| compound | case | theory | remark | result |
|---|---|---|---|---|
| aqueous cleavage of the Si-O bond of SiF3-OAl(OH)3⁻ (a cluster model of a silicate of Al) by water (helped by H3PO4) | with 3 extra explicit water molecules and 1 M etchant, via an associative route | ωB97M-V/C-PCM//B3LYP-D4 | this method missed its lab check; the vibrations don't confirm a saddle; includes the metal's uptake of water; the metal may hold too few waters; forms with a further bridge, which can be much lower, were left out | G(TS5, Si–O cleavage) − G(separated reactants) at 25 °C 41.3 kJ/mol |
| hydrolytic cleavage of the silicon–nitrogen bond of the SiCN model compound SiF₃-N(CH₃)SiH₃ facilitated by aqueous H₃PO₄ | with 3 extra explicit water molecules and 1 M etchant, via an associative route | ωB97M-V/SMD//B3LYP-D4 | this method missed its lab check; no saddle was found, so a constrained structure stands in for it | G(TS5, Si–N cleavage) − G(separated reactants) at 25 °C 3.4 kJ/mol |